Simulation summary

ωB97X-D3(BJ) predicts that the gas-phase formation of HfH2F2 and AlH2F from HfHF3 and AlH3 via ligand exchange has a bond length r(Hf–F) (reactant 1, reacting bond) of 1.90 angstrom, a Mayer bond order (MBO) of the reactive Hf–F bond in the first reactant of 0.99, a q_Hirshfeld(Hf) in the first reactant of 0.96 e, a R_Al–H (reacting bond in reactant 2) of 1.59 angstrom, a Mayer bond order in reactant 2 of the Al–H bond involved in the reaction of 0.95 and a Hirshfeld charge on Al in the second reactant of 0.49 e. r2SCAN ΔSCF on r2SCAN+rVV10 geometries predicts that a surface O atom (bonded to H, and to Mo of the adsorbate; donating an H bond to O; 0.9 Å above the adsorbate-free surface's top heavy atom) beside reacted MoCl5 (turned into Cl5HMoO (with OH from the slab, with no bond to the surface)) on α-Al2O3 (0001) (hydroxylated, bridging OH: 15.3 nm⁻²) (coverage 0.73 per nm²) (remark: its lab check passed, but had no case like this; other products may be lower) has an E_B(O 1s) (adsorbate-free surface E_vac = 0, calibrated to one experimental line) of 535.48 eV, a XPS chemical shift of O 1s from the substrate component of 1.24 eV, an initial-state component of the O 1s binding energy shift with respect to the substrate line of 2.19 eV and an O 1s XPS shift due to final-state effects, measured from the substrate's own peak of -0.95 eV. GGA-PBEsol predicts that the band of the antisymmetric Mo-Cl stretch of Cl bonded to Mo (one mode per cell) at the reacting site after the step O-H* + (O)2MoCl3* → (O)3MoCl2* + HCl (earlier: MoCl5 binds at O-H and loses Cl as HCl, then the grafted group loses Cl as HCl to another O-H) on amorphous SiO2 with 4.1 OH per nm² (1.5 nm² cell) (remark: such values missed their lab check in r2SCAN+rVV10; one small patch, and a learned potential made the glass; the product may have lower forms; less sure, as it couples to atoms that were held) has a ν̃_harm of 404 cm^-1. HSE06//r2SCAN+rVV10 gives the removal of one surface atom as H2O(g) on rearranged form of fluorinated hexagonal La2O3(0001), with F, after adsorbing 3.3 HF per nm² (1.20 nm² cell) (remark: not checked against measurements; a rebuilt layer, which a real surface needn't reach; an upper bound) a removal energy of the most easily removed site found, with surface species providing any ligands of 1.12 eV. r2SCAN+rVV10 predicts that Si0.5Ge0.5(100)-(2×1), with one H on each dimer atom, after adsorbing 2.4 HCl per nm² (1.23 nm² cell) (remark: a rebuilt layer, which a real surface needn't reach; one random arrangement of the alloy) has a mean net atomic charge (Bader) before modification, surface Ge that gains 1 added H neighbors of 0.09 e, a mean Bader charge of surface Ge bonded to 1 added H, after modification of 0.45 e, a mean length of the intact back bonds to Ge, Si before the modification (surface Ge bonded to 1 H of the added atoms) of 2.412 Å and a mean length of the intact back bonds to Ge, Si after the modification (surface Ge bonded to 1 H of the added atoms) of 2.385 Å. r2SCAN+rVV10 gives rearranged fluorinated m-HfO2(-111) with surface F, after HF adsorption to a coverage of 4.6 nm⁻² (1.31 nm² cell) (remark: a rebuilt layer, which a real surface needn't reach; from a provisional projection) an average H–O ICOHP of added H bonded to 1 O of -8.87 eV and a mean ICOBI per H–O bond, added H with 1 O neighbors of 0.70. DD-r2SCAN predicts that a H interstitial adjacent to a N atom occupying an O lattice site (H_{i}–N_{O}) in monoclinic Ga2O3 (on the O site with 3 Ga neighbours at a mean 1.87 Å, net spin 1 μB at charge +1 and 0 μB at charge 0, in a metastable form at charge +1) (remark: one charge is never the lowest (negative U); such barriers missed their lab check, and real ones can be far lower) has a classical thermal barrier for electron capture from the 1D configuration-coordinate model, starting charge state +1 of 1.12 eV. GGA-PBEsol predicts that the band of the Si-N stretch of NH2 bonded to Hf and Si (one mode per cell) at the reacting site after the step N-H* + Hf(NEtMe)4 → N-Hf(NEtMe)3* + HNEtMe on Si(100)-(2×1), with one NH2 and one H on each dimer, and every NH2 on the same side of the row (1.2 nm² cell) (remark: not checked against measurements; the product may have lower forms; rough, from few k-points) has an in-plane infrared intensity I_x + I_y per cell of 63 km/mol. rev-vdW-DF2 predicts that PF3 on PtSi(011) (axes b < a < c), Si termination, precovered with 12.7 Pt per nm² (1.58 nm² cell) (remark: the surface itself rearranges; the layer rearranges into a lower form than its reference; an adsorbed state may be short-lived; the layer has a lower arrangement that the search missed; the layer is metastable) has a minimum adsorbate–surface P–Pt distance of 2.21 angstrom and a max. F-P bond length (adsorbate) of 1.59 angstrom. HSE predicts that gallium on the silicon site near the interface of a-SiO2 on a-InGaZnO4 (1.9 Å into the amorphous SiO2 from interface 1, at a site bonded to 4 O) (remark: one site in one model; shallow levels aren't counted) has a stable charge state at the a-InGaZnO4 VBM of 0.00 e and a q(E_F = E_CBM), a-InGaZnO4 of -1 e. transition-state theory on rev-vdW-DF2//r2SCAN+rVV10 gives the etch step (*Ge)2(*GeH)Ge(OH) + H2O(g) → (*Ge)2Ge(OH)2 + *GeH2 (H2O breaking the Ge-Ge dimer bond) on Ge(100)-2×1 with each dimer capped by one OH and one H and all OH aligned along one side of the row (at the Ge that starts bonded to O at 1.80, Ge at 2.44, Ge at 2.45 and Ge at 2.51 Å, whose 2.51 Å bond breaks, 1.28 nm² cell) (remark: r2SCAN+rVV10 missed its lab check on barriers) a common logarithm of the rate in s⁻¹ per empty site for crossing the barrier from the gas at 1 Torr and 250 °C of -2.5, a common logarithm of the rate in s⁻¹ per empty site for crossing the barrier from the gas at 1 Torr and 600 °C of -0.7, a log10 k (k in s⁻¹, reaction from the adsorbed state, 25 °C) of -6.2, a log10 k (k in s⁻¹, reaction from the adsorbed state, 250 °C) of 1.3 and a log10 k (k in s⁻¹, reaction from the adsorbed state, 600 °C) of 5.3. RPBE//rev-vdW-DF2 gives the H-elimination step cyclo[CCH2CH2CHCCH2CHCH]* → cyclo[CCH2CHCHCCH2CHCH]* + H* on an Rh(100) slab (remark: not checked against measurements) a Δ_rE for separately adsorbed species of 0.00 eV. r²SCAN predicts that an In monovacancy adjacent to a Ga antisite on the Zn site (V_{In}–Ga_{Zn}) in InGaZnO4 (space group P2/m, #10) (with its cations ordered, on the In site with 6 O neighbours at a mean 2.19 Å, net spin 1 μB at charge -1 and 0 μB at charge -2) (remark: from an extrapolated curve; such values missed their lab check) has a lattice relaxation energy in charge state -1, starting from the relaxed structure of charge state -2 of 0.43 eV and a HR factor, q = -1, starting at the q = -2 geometry of 11. HSE predicts that a Hg substitutional (Hg_{C}) in diamond (C) (charge -1, spin 1/2, about C3v symmetry, nucleus: C with 4 C at 1.52 to 1.54 Å, 3.67 Å from the atom with the most spin, mean of 3 alike) has an A(¹³C) principal value (smallest in magnitude) of 5.23 MHz, an intermediate-magnitude principal value of the ¹³C hyperfine tensor of 5.37 MHz, a largest-magnitude principal value of the ¹³C hyperfine tensor of 8.87 MHz and a core spin-polarisation contribution to the ¹³C Fermi contact term of -0.90 MHz. RPBE//rev-vdW-DF2 gives HI adsorbed on Mo(110) precovered with 1.8 CH2CHCHCH2 per nm² (1.12 nm² cell) (remark: the same calculation in rev-vdW-DF2 missed its lab check on clean surfaces; the layer has a lower arrangement that the search missed) an energy of adsorption (negative = exothermic) of -0.16 eV. rev-vdW-DF2 gives diffusion of subsurface N toward the Al-terminated NiAl(100) surface (the most weakly bound atom of an adsorbed layer of 10.6 N atoms/nm² (7 per cell), with the others left on the surface, from its most stable site up to 2.15 Å deep to that on the surface) (remark: not checked against measurements; metastable, as a structure with another adatom moved lies lower; not the effective barrier, as the route passes a lower minimum that would trap the atom) an E_TS − E_IS without zero-point energy of 3.33 eV.